Calculated properties

Calculations on a (001)-oriented rutile MgF$_2$ surface (film thickness 10.7 Å) with HSE06+D3(BJ) yield an ionization potential (IP) of 9.5 eV.
Experimentally, MoO3 (Pnma) has an ionisation energy of 9.5 eV. Calculations on a freestanding sheet of MoO$_3$-II (1-layer-thick film) with HSE06@PBE yield an ionization potential (IP) of 9.6 eV.
With TPSS, we obtain for substitutional Bi on the Nb site in Ti$_2$NbN$_3$ (titanium niobium nitride) (space group I4/mmm) (1 out of 5) an electronic density of states near the Fermi level (within about 0.4 eV) of 0.445 states/eV per atom.
Calculations on Ta3NbO10 (space group Pm) with SevenNet-0 (machine-learned potential) yield an energy relative to the composition-weighted average of Ta$_2$O$_5$ and Nb$_2$O$_5$ in their Pbam forms of 1.106 meV per atom.
Calculations on the (11$\bar{2}$0) surface of SrCuSb (strontium copper antimonide) (space group P6$_3$/mmc) (film thickness 8.9 Å) with DFT-PBE (remark: doubtful: it includes the strain energy of another functional's geometry) yield a surface energy σ of 0.7 J/m².
Calculations on a sheet of In2SeS (space group P-3m1) (3 layers) with PBE+D3(BJ) yield a computed minimum direct band gap of 0.993 eV.
Calculations on Li$_3$TlTe$_3$ (lithium thallium telluride) (space group Pm$\bar{3}$m) with PET-MAD-S 1.6 (machine-learned potential) yield an enthalpy of formation of -0.6 eV atom⁻¹.
With DFT-PBE, we obtain for In$_3$Ga$_2$N$_2$As$_3$ (space group Cm) an enthalpy of formation of 0.0 eV atom⁻¹.
Calculations on substitutional Cl on the Te site (site 2 of 3) in ordered W$_{0.5}$Mo$_{0.5}$Se$_{0.5}$Te$_{1.5}$ (space group P$\bar{3}$m1) (1 out of 18) with rev-vdW-DF2 yield a substitution energy of 0.2 eV.
Experiment gives TiO2 (rutile, P42/mnm) an electron affinity of 3.9 eV (approximate). Calculations on the (010) surface of brookite TiO2 (space group Pbca) (13.9 Å film) with DFT-PBE yield a CBM depth below vacuum of 5.5 eV.
Calculations on a (001)-oriented SnSi$_2$O$_6$ surface (space group C2/c) (film thickness 7.7 Å) with DFT-PBE yield a computed energy gap of 0.0 eV.
With DFT-PBEsol, we obtain for a (0001)-oriented hexagonal Na$_3$Bi surface (space group P6$_3$/mmc) (film thickness 14.0 Å) a surface energy σ of 0.4 J/m².